Simulation summary

[HSE06] CaI₄Na₂ in C2/m, No. 12: calculated VBM–CBM gap = 4.4 eV
[PBEsol] GaBiS4 in Cmmm: calculated VBM–CBM gap = 0.0 eV
[HISS] CS₂ in Cmce, No. 64, at 3 GPa: calculated VBM–CBM gap = 3.5 eV
[HSE06] Ga6AlN2As5 in Cm, -1.2% uniaxial strain along [010]: calculated VBM–CBM gap = 0.8 eV
[vdW-DF] ordered Pd₄Te₀.₅S₀.₅ in P4̄, No. 81: calculated VBM–CBM gap = 0.0 eV
[HSE06] Cu₂SbSn in P6̄m2, No. 187: calculated VBM–CBM gap = 0.0 eV
[r2SCAN+rVV10] AsAu₃S₂Se in Cm, No. 8: calculated VBM–CBM gap = 0.5 eV
[PBEsol] MgO₂Sn in Pmmn, No. 59: calculated VBM–CBM gap = 1.6 eV